Relaxed structures from a DFT study of these cases:
- bulk polar (Pca21) HfO2; stress-free
- bulk bcc Mo; stress-free
- a shorted capacitor of polar (Pca21) HfO2 (001) between Mo(110) electrodes; 8 cation planes thick, bcc Mo strained to fit the film, abrupt single-domain model

They can include metastable forms, forms that only their symmetry keeps from distorting, and reference structures, such as a clean host or a free molecule. Many lattices were held, and may come from another functional. Learned potentials proposed many of the starting structures, and made any amorphous part.

A periodic stack of film and electrode (48 Hf, 55 Mo, 3 N and 96 O atoms), relaxed in r2SCAN+rVV10 with its third lattice vector free:
202
Lattice="5.2214 0 0 0 15.0354 0 2.49 2.0409 31.7439" pbc="T T T"
Hf 5.093 10 0.037
O 0.807 6.607 0.546
O 3.381 10.983 0.641
O 3.377 0.967 0.652
O 0.773 1.56 0.708
O 3.458 5.988 0.777
O 0.837 11.587 0.791
O 1.451 8.954 1.074
O 3.998 13.561 1.134
O 1.393 14.048 1.147
O 3.994 3.532 1.162
O 1.388 4.028 1.164
O 4.047 8.599 1.191
Hf 5.411 2.595 2.443
Hf 0.198 7.558 2.405
Hf 2.776 9.974 2.432
Hf 2.795 14.993 2.425
Hf 2.811 4.904 2.475
Hf 5.412 12.652 2.463
O 1.943 6.617 3.129
O 4.53 10.945 3.134
O 4.547 0.913 3.159
O 1.942 1.631 3.17
O 4.561 5.913 3.184
O 1.926 11.644 3.198
O 1.213 8.965 3.638
O 3.864 3.558 3.716
O 1.247 3.968 3.708
O 3.829 8.593 3.677
O 3.842 13.61 3.689
O 1.244 14.012 3.697
Hf 2.463 7.615 4.945
Hf 5.064 9.95 4.939
Hf 2.457 2.602 4.985
Hf 5.076 4.928 4.987
Hf 2.457 12.639 4.975
Hf 5.064 14.964 4.971
O 3.322 10.931 5.649
O 3.318 0.904 5.673
O 0.703 1.63 5.671
O 3.317 5.915 5.661
O 0.713 6.636 5.656
O 0.7 11.656 5.655
O 4.012 3.566 6.241
O 1.403 3.975 6.234
O 4.017 8.579 6.2
O 1.407 8.991 6.189
O 4.013 13.593 6.227
O 1.399 14.007 6.228
Hf 5.413 2.603 7.5
Hf 2.803 4.936 7.493
Hf 5.412 7.623 7.469
Hf 2.802 9.954 7.467
Hf 5.415 12.631 7.486
Hf 2.804 14.956 7.495
O 4.555 0.9 8.186
O 1.951 1.633 8.177
O 4.555 5.919 8.181
O 1.942 6.641 8.171
O 4.56 10.92 8.152
O 1.952 11.664 8.159
O 1.249 3.977 8.75
O 3.858 8.579 8.719
O 1.247 8.991 8.724
O 3.86 3.57 8.761
O 3.863 13.588 8.755
O 1.252 14.005 8.753
Hf 2.461 2.599 10.011
Hf 5.069 4.931 10.009
Hf 2.463 7.624 9.986
Hf 5.067 9.957 9.986
Hf 2.449 12.637 10.009
Hf 5.065 14.95 10.017
O 3.293 10.906 10.637
O 3.315 0.893 10.704
O 5.917 1.639 10.679
O 3.321 5.924 10.715
O 5.937 6.634 10.694
O 5.909 11.673 10.663
O 4.009 8.577 11.231
O 1.399 8.983 11.248
O 4.01 3.57 11.287
O 1.405 3.977 11.26
O 4.004 13.58 11.283
O 1.392 14.013 11.281
Hf 5.418 2.593 12.516
Hf 2.797 4.929 12.53
Hf 5.397 7.623 12.491
Hf 2.793 9.973 12.488
Hf 5.431 12.634 12.54
Hf 2.823 14.933 12.546
O 4.59 10.877 13.091
O 1.985 11.705 13.13
O 4.578 0.882 13.21
O 1.967 1.639 13.173
O 4.552 5.92 13.236
O 1.911 6.616 13.258
O 3.846 8.57 13.735
O 3.871 3.564 13.823
O 1.253 3.968 13.766
O 1.227 8.98 13.77
O 3.885 13.555 13.819
O 1.283 14.027 13.816
Hf 2.474 2.533 15.01
Hf 5.063 4.915 15.046
Hf 2.449 7.677 14.999
Hf 5.021 9.997 14.987
Hf 2.423 12.641 15.076
Hf 5.055 14.907 15.073
O 3.219 10.856 15.516
O 5.831 11.753 15.495
O 3.282 15.856 15.642
O 5.922 1.591 15.737
O 3.436 6.024 15.73
O 6.101 6.483 15.982
O 1.335 3.896 16.218
O 3.979 8.579 16.248
O 1.364 9.008 16.281
O 3.944 3.607 16.405
O 3.957 13.548 16.387
O 1.317 14.027 16.405
Hf 2.543 5.079 17.345
Hf 5.461 2.57 17.535
Hf 2.809 9.958 17.53
Hf 5.415 12.581 17.548
Hf 5.439 7.855 17.582
Hf 2.843 14.851 17.629
O 4.664 10.742 17.818
O 2.073 11.826 17.843
O 3.98 1.352 18.114
O 6.576 16.1 18.434
O 1.598 6.504 18.48
O 4.149 5.252 18.665
N 1.673 3.791 18.848
N 3.795 8.194 18.9
N 6.372 9.278 18.978
Mo 5.014 10.756 19.988
Mo 2.17 12.21 19.96
Mo 5.864 5.28 20.072
Mo 3.115 6.668 20.116
Mo 3.42 3.856 20.154
Mo 4.397 13.46 20.177
Mo 6.703 14.753 20.161
Mo 3.982 16.201 20.24
Mo 6.386 2.388 20.262
Mo 2.679 9.36 20.326
Mo 5.349 8.087 20.387
Mo 4.958 3.188 22.348
Mo 2.127 4.525 22.283
Mo 4.507 5.876 22.343
Mo 3.525 11.403 22.344
Mo 5.902 12.716 22.324
Mo 2.572 1.774 22.353
Mo 6.906 7.267 22.381
Mo 6.381 10.061 22.402
Mo 3.024 14.089 22.354
Mo 5.402 15.428 22.386
Mo 4.037 8.653 22.46
Mo 6.37 2.475 24.531
Mo 3.509 3.831 24.533
Mo 5.881 5.203 24.545
Mo 3.042 6.564 24.525
Mo 3.993 16.125 24.548
Mo 5.413 7.944 24.575
Mo 2.565 9.318 24.59
Mo 4.966 10.701 24.556
Mo 2.124 12.068 24.559
Mo 4.476 13.406 24.569
Mo 6.843 14.766 24.559
Mo 4.933 3.132 26.697
Mo 2.127 4.51 26.702
Mo 4.494 5.867 26.703
Mo 3.51 11.333 26.74
Mo 2.553 1.776 26.78
Mo 6.836 7.257 26.75
Mo 4.009 8.643 26.753
Mo 6.381 9.96 26.778
Mo 5.88 12.707 26.763
Mo 3.057 14.125 26.794
Mo 5.415 15.472 26.765
Mo 6.329 2.553 28.848
Mo 5.864 5.095 28.768
Mo 3.138 6.622 28.764
Mo 4.57 13.36 28.806
Mo 7.358 12.041 28.864
Mo 3.438 3.82 28.969
Mo 5.466 7.839 29.005
Mo 2.441 9.141 29.033
Mo 4.898 10.546 28.956
Mo 6.828 14.648 29.032
Mo 4.001 16.305 28.963
O 3.81 11.983 30.216
O 6.568 10.742 30.379
O 5.843 16.172 30.366
O 3.206 5.405 30.485
O 5.765 6.254 30.524
O 3.131 15.336 30.566
Hf 7.521 6.944 31.631
Hf 4.899 4.677 31.674
Hf 5.072 9.591 31.718
Hf 4.923 14.687 31.671
Hf 7.532 17.015 31.67

A periodic stack of film and electrode (48 Hf, 55 Mo, 3 N and 96 O atoms), relaxed in r2SCAN+rVV10 with its third lattice vector free:
202
Lattice="5.2214 0 0 0 15.0354 0 2.5627 -1.9748 31.8359" pbc="T T T"
Hf 2.536 2.533 0.025
Hf 4.994 9.994 0.005
O 3.345 5.954 0.597
O 3.353 11.002 0.643
O 0.758 11.667 0.643
O 3.397 0.89 0.707
O 0.794 1.554 0.676
O 0.75 6.604 0.731
O 1.419 3.975 1.042
O 1.353 9.048 1.061
O 4.048 3.583 1.173
O 3.947 8.541 1.158
O 3.995 13.597 1.198
O 1.407 14.001 1.227
Hf 5.412 2.562 2.428
Hf 2.77 4.953 2.423
Hf 5.375 7.612 2.45
Hf 2.767 9.964 2.435
Hf 2.809 -0.084 2.497
Hf 0.2 12.629 2.458
O 1.955 1.643 3.137
O 4.506 5.929 3.128
O 1.918 6.642 3.142
O 4.539 10.907 3.096
O 4.555 0.909 3.185
O 1.932 11.653 3.16
O 1.215 3.984 3.639
O 3.823 3.586 3.681
O 3.821 8.594 3.688
O 1.221 8.995 3.653
O 3.861 13.577 3.722
O 1.244 14.007 3.728
Hf 5.059 -0.078 5.001
Hf 2.449 2.614 4.963
Hf 5.044 4.931 4.951
Hf 2.438 7.618 4.962
Hf 5.047 9.952 4.955
Hf 2.441 12.638 4.993
O 3.292 0.901 5.65
O 0.692 1.644 5.645
O 3.297 5.912 5.639
O 0.674 6.652 5.621
O 3.298 10.919 5.632
O 0.675 11.666 5.638
O 3.995 3.566 6.213
O 1.382 3.992 6.199
O 3.992 8.578 6.209
O 1.378 8.998 6.195
O 3.986 13.59 6.239
O 1.379 14.008 6.241
Hf 2.785 -0.068 7.501
Hf 5.402 2.616 7.487
Hf 2.79 4.937 7.483
Hf 5.393 7.617 7.474
Hf 2.784 9.944 7.477
Hf 5.394 12.633 7.497
O 4.553 0.897 8.148
O 4.546 5.903 8.146
O 1.936 6.657 8.131
O 4.541 10.913 8.145
O 1.939 11.667 8.14
O 1.936 1.651 8.157
O 3.85 3.562 8.74
O 1.241 3.991 8.741
O 3.844 8.571 8.73
O 1.234 8.994 8.722
O 3.849 13.591 8.747
O 1.237 14.009 8.746
Hf 5.052 -0.067 10.007
Hf 2.438 2.621 10.013
Hf 5.045 4.932 10.009
Hf 2.434 7.615 9.994
Hf 5.046 9.939 9.992
Hf 2.439 12.635 9.999
O 3.278 0.887 10.647
O 3.276 5.889 10.646
O 5.885 6.666 10.633
O 3.282 10.908 10.648
O 5.888 11.673 10.638
O 5.893 1.659 10.66
O 3.981 8.567 11.25
O 1.368 8.998 11.244
O 3.982 3.555 11.268
O 1.37 3.994 11.281
O 3.98 13.588 11.258
O 1.375 14.011 11.253
Hf 2.789 -0.066 12.511
Hf 5.41 2.616 12.532
Hf 2.803 4.944 12.531
Hf 5.399 7.609 12.508
Hf 2.787 9.935 12.499
Hf 5.395 12.629 12.493
O 4.584 0.854 13.118
O 1.971 1.68 13.139
O 4.593 5.853 13.112
O 1.974 6.701 13.099
O 4.553 10.9 13.137
O 1.942 11.676 13.125
O 3.883 3.54 13.795
O 1.273 4.008 13.834
O 3.853 8.558 13.771
O 1.242 9.014 13.769
O 3.864 13.567 13.783
O 1.252 14.007 13.759
Hf 5.046 -0.103 14.989
Hf 2.44 2.631 15.04
Hf 5.043 4.937 15.044
Hf 2.4 7.652 15.009
Hf 5.018 9.946 15.008
Hf 2.423 12.594 14.989
O 3.224 5.867 15.486
O 5.844 6.719 15.494
O 3.277 0.854 15.552
O 5.872 1.675 15.556
O 3.219 10.851 15.589
O 5.851 11.673 15.623
O 3.927 3.612 16.321
O 3.937 8.54 16.325
O 6.492 9.053 16.328
O 1.357 13.92 16.28
O 3.926 13.609 16.353
O 1.33 3.937 16.465
Hf 2.79 5.082 17.449
Hf 2.718 -0.061 17.478
Hf 5.277 2.499 17.479
Hf 5.401 7.605 17.481
Hf 2.802 9.837 17.534
Hf 5.361 12.645 17.505
O 4.741 5.727 17.775
O 2.109 6.951 17.756
O 6.084 0.709 17.931
O 3.42 1.76 17.968
O 4.186 11.152 18.003
O 1.546 11.313 18.336
Mo 4.916 5.661 19.896
Mo 2.191 7.229 19.885
Mo 6.016 0.279 19.952
Mo 3.273 1.739 20.028
Mo 6.651 12.675 20.046
Mo 3.74 -1.016 20.105
Mo 4.463 8.51 20.097
Mo 6.786 9.884 20.06
Mo 4.112 11.268 20.129
Mo 2.677 4.415 20.233
Mo 5.541 3.089 20.273
Mo 2.214 -0.327 22.229
Mo 3.621 6.482 22.222
Mo 5.984 7.798 22.184
Mo 3.116 9.191 22.201
Mo 5.515 10.582 22.2
Mo 2.68 11.952 22.205
Mo 5.081 13.331 22.233
Mo 4.588 1 22.276
Mo 6.963 2.345 22.287
Mo 4.111 3.751 22.302
Mo 6.476 5.155 22.266
Mo 3.621 -1.044 24.428
Mo 6.008 0.333 24.42
Mo 5.056 5.798 24.437
Mo 2.216 7.17 24.41
Mo 4.593 8.517 24.398
Mo 6.959 9.881 24.385
Mo 4.092 11.251 24.39
Mo 6.463 12.63 24.388
Mo 3.171 1.699 24.456
Mo 5.543 3.053 24.464
Mo 2.683 4.433 24.452
Mo 5.531 10.572 26.533
Mo 2.195 -0.35 26.598
Mo 6.517 5.141 26.626
Mo 3.677 6.495 26.624
Mo 6.029 7.881 26.612
Mo 3.159 9.201 26.623
Mo 2.653 11.922 26.587
Mo 5.039 13.349 26.581
Mo 4.572 1.051 26.673
Mo 6.931 2.414 26.679
Mo 4.134 3.785 26.694
Mo 4.085 11.302 28.632
Mo 6.429 12.572 28.673
Mo 3.548 -1.023 28.774
Mo 6.035 0.35 28.846
Mo 3.22 1.736 28.804
Mo 5.168 5.909 28.797
Mo 7.525 7.142 28.825
Mo 4.696 8.793 28.789
Mo 2.778 4.478 28.858
Mo 6.846 9.963 28.888
Mo 5.652 3.285 28.975
N 7.066 -1.013 29.977
N 4.296 0.404 29.978
N 3.517 5.974 30.109
O 2.967 8.71 30.051
O 3.796 3.163 30.217
O 6.476 1.825 30.404
O 6.015 7.041 30.444
O 6.651 11.355 30.518
O 4.02 12.169 30.532
Hf 4.968 5.642 31.741
Hf 7.658 12.927 31.724
Hf 7.609 3.011 31.781
Hf 5.049 10.769 31.78
